DFT results

crystal & symmetry & method & result \\
\hline
BiSbSe2S2 & Cmc2_1 & r2SCAN+rVV10 & density ρ 5.86 g/cm^3; formation energy with respect to competing phases 15 meV/atom; energy of cohesion 3.10 eV per atom \\
Ir2Pt & P-3m1 & r2SCAN & density ρ 22.03 g/cm^3; formation energy with respect to competing phases 20 meV/atom; energy of cohesion 6.62 eV per atom; DOS at the Fermi level 1.13 per eV per atom \\
Ba3Cu4Si2 & P-62m & r2SCAN & density ρ 5.30 g/cm^3; energy of cohesion 3.65 eV per atom; DOS at the Fermi level 0.349 per eV per atom \\
Be2GeSiAs4 & Pc & r2SCAN+rVV10 & density ρ 4.53 g/cm^3; energy of cohesion 3.87 eV per atom \\
Al4Mo2O9 & P-3c1 & r2SCAN+U & density ρ 5.13 g/cm^3; formation energy with respect to competing phases 22 meV/atom \\
CoPdGe2 & Pmc2_1 & r2SCAN & density ρ 8.88 g/cm^3; formation energy with respect to competing phases 10 meV/atom; energy of cohesion 4.40 eV per atom; DOS at the Fermi level 0.15 per eV per atom \\
LiPt2Be & Fm-3m & r2SCAN & density ρ 14.51 g/cm^3; formation energy with respect to competing phases 20 meV/atom; energy of cohesion 4.91 eV per atom; DOS at the Fermi level 0.22 per eV per atom \\
NiTiF8 & Pmmn & r2SCAN+rVV10 & density ρ 3.76 g/cm^3; formation energy with respect to competing phases 1 meV/atom; energy of cohesion 4.32 eV per atom \\
BaN4 & I41/amd & r2SCAN+rVV10 & density ρ 2.66 g/cm^3; energy of cohesion 4.59 eV per atom; DOS at the Fermi level 0.517 per eV per atom \\
BaLaAlHfO6 & R3 & r2SCAN & density ρ 7.57 g/cm^3; formation energy with respect to competing phases 89 meV/atom; energy of cohesion 6.84 eV per atom \\
BiScSnO6 & P4_2nm & r2SCAN+rVV10 & density ρ 6.90 g/cm^3; formation energy with respect to competing phases 24 meV/atom; energy of cohesion 5.15 eV per atom \\
Ni26Rh2Pd6Pt43Zn & P3 & r2SCAN & density ρ 16.45 g/cm^3; formation energy with respect to competing phases 7 meV/atom; energy of cohesion 5.28 eV per atom; DOS at the Fermi level 0.49 per eV per atom \\